First-principles data

Ge2SbSe3 [P2_1/m] | r²SCAN+rVV10 | Im ε_inter at ħω = 3 eV: 15 | Im ε_inter at ħω = 5 eV: 11